In2GaAs3 (I-4m2), (100) surface, terminated by In2GaAs3 over In2GaAs3, from the bulk band edges; r2SCAN+rVV10; conduction band minimum below the vacuum level 4.80 eV
AlN, Al migration by the vacancy mechanism, wurtzite, charge -3; RPA+ on r2SCAN's orbitals (remark: not checked against measurements); hopping barrier ΔEm for the second-shortest site-to-site jump (3.11 Å) 2.12 eV
post-perovskite MgGeO3 (Cmcm); r2SCAN meta-GGA; E_hull 140 meV/atom; cohesion energy 5.03 eV atom⁻¹; calculated density 5.29 g/cc; vs lab value: MgGeO3 (ilmenite, R-3): density = 4.97 g/cm³
Zn2Si2SbAs3 (C2), O dopant on a Sb site, growth conditions giving the lowest defect formation energy; r2SCAN with HSE06 band edges; formation energy at the VBM for charge state +1 1.67 eV; formation energy at the VBM for charge state 0 2.85 eV; formation energy at the VBM for charge state -1 3.44 eV
β-Si3N4, P–P defect pair (P_Si–P_Si); HSE06 hybrid DFT; defect magnetic moment μ in the q = +2 state 0 Bohr magnetons; defect magnetic moment μ in the q = 0 state 0 Bohr magnetons; defect magnetic moment μ in the q = -2 state 0 Bohr magnetons
ZrSnO3 (R-3); r2SCAN+rVV10; 1L electron affinity 2.42 eV; single-layer thickness (outermost atoms, center to center) 4.38 Å; layer strain upon isolation from the bulk 0.0 %; interlayer spacing in the crystal 6.76 Å; minimum interlayer atom–atom distance 3.91 Å
rutile SnO2, migration of the F_O–v_O pair, charge state +3; r2SCAN meta-GGA (remark: The guest and the vacancy have formal charges of one sign, so they may repel, and be kept together only by the definition); migration barrier in all three dimensions 1.46 eV; energy at the top of the highest solute-atom jump 0.99 eV
cubic Y2O3, Hf–N defect pair (Hf_Y–N_O); HSE06 hybrid DFT (remark: Hf_Y–N_O(+5) may not be converged); metastable trap level Et − Ev (5+/4+) 1.16 eV; metastable trap depth Ec − Et (5+/4+) 4.50 eV
Ca2CrNbO6 (P21/c), (001) surface, terminated by Ca2O2 over 2 O and, on the other side, terminated by 2 O over CrNb; r2SCAN+U; avg. surface energy γs 1.42 J m⁻²; energy of occupied surface states above the valence band maximum 0.59 eV; average tensile surface stress (τ11 + τ22)/2 0.9 N/m
alpha-SnO (P4/nmm), Cl on O's site, in the growth that favours it most; r2SCAN+rVV10 with HSE06 band edges (remark: further charges may be stable); formation energy at the VBM for charge state +1 2.21 eV; formation energy at the VBM for charge state 0 2.48 eV
GaN, Al–F defect pair (Al_Ga–F_i); r2SCAN meta-GGA (remark: Al_Ga–F_i can rearrange into a lower defect); metastable trap level Et − Ev (1+/0) 0.03 eV; metastable trap level Et − Ev (0/1-) 0.14 eV
Cs3AsS4 (Pnma), Cl dopant on a S site, 4c lattice site at (0.21, 0.25, 0.75) in reduced coordinates; r2SCAN+rVV10 with HSE06 band edges; unpaired-electron count n_unp at a net charge of +1 0.00; unpaired-electron count n_unp at a net charge of 0 1; unpaired-electron count n_unp at a net charge of -1 0.00
tetragonal SrHfO3 (I4/mcm), (001) surface, ending in SrO over HfO2, from the bulk band edges; r2SCAN meta-GGA; conduction band minimum below the vacuum level -0.28 eV
Ni3Sn-type Mn3Sn, dilute-limit Ag incorporation; r2SCAN meta-GGA (remark: it replaces Mn; with a chemical potential of 0.0 eV for the replaced atom); solution energy referenced to the solute's elemental chemical potential 0.23 eV
monoclinic HfO2, Mg–W defect pair (Mg_Hf–W_Hf); PBE0 (remark: the host may rearrange around Mg_Hf–W_Hf(+2)); trap level Et − Ev (2+/0) 1.26 eV
Mg4MnO5 (C2/m), (31-2) surface, terminated by Mg4MnO5 over Mg4MnO5, from the bulk band edges; HSE06 hybrid DFT; conduction band minimum below the vacuum level 0.18 eV
Au2O3 (Fdd2), (010) surface, terminated by O over Au, from the bulk band edges; r2SCAN meta-GGA; conduction band minimum below the vacuum level 5.42 eV
CuPdSbS3 (P212121), Te dopant on a Sb site, growth conditions giving the lowest defect formation energy; r2SCAN with HSE06 band edges; formation energy at the VBM for charge state +1 -0.34 eV; formation energy at the VBM for charge state 0 0.55 eV; formation energy at the VBM for charge state -1 1.52 eV; formation energy at the VBM for charge state -2 3.35 eV; formation energy at the VBM for charge state -3 4.73 eV
Mg3CdS4 (P-43m), (211) surface, ending in half a plane of Mg2S2 over MgCdS2, from the bulk band edges; r2SCAN meta-GGA; conduction band minimum below the vacuum level 3.44 eV
MgCd2ZnO4 (Imma), Li dopant on a Zn site; HSE06 hybrid DFT (remark: further charges may be stable); trap level Et − Ev (0/1-) 0.03 eV; trap depth Ec − Et (0/1-) 1.89 eV
Sr2TeF2 (I4/mmm), F interstitial, growth conditions giving the lowest defect formation energy; r2SCAN with HSE06 band edges; defect formation energy E^f for a mid-gap Fermi level 0.68 eV
Ti5Al2C3 MAX phase, dilute-limit Cu incorporation; r2SCAN meta-GGA (remark: it replaces Al; with a chemical potential of -0.78 eV for the replaced atom); solution energy referenced to the solute's elemental chemical potential 0.73 eV
Fe1.5Cu1.5Sn (P63/mmc), substitutionally disordered alloy; r2SCAN meta-GGA; ΔHf 0.13 eV atom⁻¹
BiScS3 (R3c), Sc migration by the vacancy mechanism, charge: 3, path: the easiest; HSE06 on a learned potential's paths; migration energy for hops restricted to the diffusing species' own sites 2.36 eV